a single Al adatom on one layer of pseudomorphic Al on Cu(111) / r2SCAN+rVV10 (remark: this method missed its lab check on metal adatoms; the added element's arrangement is assumed; one such structure, met by chance) / adsorption energy from the free atom, once it has entered or rearranged the surface -4.346 eV
free-standing wz-AlN(0001) (bulk space group P6_3mc, thickness of 3 cation layers), 2×2 slab, positive and negative faces covered with OH⁻ and H⁺, respectively, at 3 per 33 Å² each / HSE06 on r2SCAN+rVV10 geometries (remark: this method missed its lab check; sensitive to the arrangement of H; the k-mesh can miss a band edge) / ionisation energy (from the bulk band edge, polarization's positive face) 5.95 eV / ionisation energy (from the bulk band edge, polarization's negative face) 5.10 eV
α-cristobalite SiO₂(101) with 4.9 Q³ silanols/nm², C atom (bonded to H, 2 C and Y; one of 15 alike) of intact adsorbed YCp3, coverage 0.61 × 10¹⁴ cm⁻² / r2SCAN ΔSCF on r2SCAN+rVV10 geometries (remark: its lab check passed, but had no case like this) / core-level C 1s binding energy (from the vacuum level of the adsorbate-free surface, calibrated to one measured line) 289.11 eV
gaseous Hf(OH)4, name: tetrahydroxohafnium / ωB97M-V without VV10//ωB97X-D3(BJ) / dipole moment 0.11 D
an O vacancy near the interface of amorphous HfO2 on amorphous InGa3Zn2O8, 2.5 Å into the amorphous InGa3Zn2O8 from interface 1, total charge +1, reaction: H in the O vacancy → the vacancy + H on a nearby anion / HISS (remark: one path at one site in one model; not checked against measurements) / forward barrier 1.00 eV / reverse barrier 0.87 eV / reaction energy (final less initial state) 0.13 eV
defect of charge +2 consisting of holes self-trapped as a peroxide in non-crystalline In₂O₃, on atoms within a few Å of an O site at the VBM, initial O–In bond lengths 2.06, 2.12 and 2.35 Å / DFT (r2SCAN) (remark: a learned potential made the glass; not checked against measurements, and a related check on crystals missed; a single hole may be bound too weakly; one site in one model) / effective correlation energy U -0.63 eV
Zr atom inserted into amorphous Ta₃₆Si₁₄N₅₀, largest-void insertion with ionic relaxation, mean of the per-site values / DFT (r2SCAN) (remark: this method missed its lab check; a learned potential made the glass; the glass settled further at some sites; single hops understate the barrier to diffusion) / barrier of the easiest single hop 1.95 eV / solution energy at the easiest hop's saddle (against bulk Zr) 0.11 eV
gaseous NEt2, name: diethylaminyl radical / binary-encounter-Bethe (BEB) theory on Hartree-Fock orbitals with an ωB97M-V threshold (remark: not checked against measurements) / total electron-impact ionization cross section at 10 eV 0.0598 Å² / total electron-impact ionization cross section at 12 eV 0.247 Å² / total electron-impact ionization cross section at 15 eV 1.08 Å² / total electron-impact ionization cross section at 20 eV 3.70 Å² / total electron-impact ionization cross section at 30 eV 7.90 Å² / total electron-impact ionization cross section at 50 eV 11.6 Å²
elemental silicon, Fe interstitial neighboring Al on a lattice site, charge 0, spin 3/2, about Cs symmetry, nucleus: Si with 4 Si at 2.32 to 2.39 Å and 1 Fe at 2.50 Å, 2.5 Å from the atom with the most spin / DD-PBE0 on HSE06 geometries (remark: the isotropic part lacks core polarization) / isotropic ²⁹Si hyperfine coupling a 4.99 MHz / axial ²⁹Si hyperfine coupling b (A∥ = a + 2b) 0.91 MHz
β-Si3N4 (P63/m), As on N's site, charge -1, spin 1/2, on the N site with 3 Si at a mean 1.74 Å, about C1 symmetry, nucleus: Si with 4 N at 1.73 to 1.76 Å, 3.17 Å from the atom with the most spin / r2SCAN on HSE06 geometries (remark: this charge is never the stable one; the isotropic part lacks core polarization) / isotropic ²⁹Si hyperfine coupling a -88.1 MHz / axial ²⁹Si hyperfine coupling b (A∥ = a + 2b) -3.69 MHz
amorphous InGaZnO_x (In/Ga/Zn molar ratio 1/3/6), Zn atom (bonded to 4 O; to 5 O without the defect; 3.12 Å from the defect) at an O vacancy holding one H (charge -1; as H on metal; the missing O was bonded to 1 In, 1 Ga and 1 Zn; nearest metals Ga at 2.1 Å, Zn at 2.3 Å, Zn at 3.1 Å, In at 3.4 Å and Zn at 3.5 Å) / LAK on r2SCAN geometries (remark: such values missed their lab check; a learned potential made the glass; it may ionize in a larger cell; metals trap two of the electrons, and in HSE06 such forms are almost never as stable as charge +1) / quadrupole coupling C_Q of ⁶⁷Zn 18.6 MHz
Hf_S defect in a free-standing 2H-WS₂ monolayer / rev-vdW-DF2 (remark: a lower bound, as the guest's own compounds aren't counted; not checked against measurements) / formation energy when neutral (W-rich, with Hf from hcp Hf) 2.04 eV / formation energy when neutral (S-rich, with Hf from hcp Hf) 3.28 eV